First-principles data

- Ir6MoZr (space group P4/mmm, no. 123): DFT-PBEsol near-Fermi-level density of states (DOS, window half-width ≈ 0.2 eV) 0.419 states/eV per atom, GH 211.0 GPa, VRH Young's modulus 521.9 GPa, stiffness matrix element C11 621.7 GPa, stiffness matrix element C12 133.2 GPa, stiffness matrix element C13 226.6 GPa
- AgPt2Hf (space group I4/mmm, no. 139): LAK near-Fermi-level density of states (DOS, window half-width ≈ 0.2 eV) 0.338 states/eV per atom, mean Fermi velocity ⟨vF⟩ 6.349 10⁵ m/s
- In2Rh3Ti (space group P4/mmm, no. 123): HSE12s near-Fermi-level density of states (DOS, window half-width ≈ 0.2 eV) 0.293 states/eV per atom
- SnCu (space group P6/mmm, no. 191): optB86b-vdW near-Fermi-level density of states (DOS, window half-width ≈ 0.2 eV) 0.405 states/eV per atom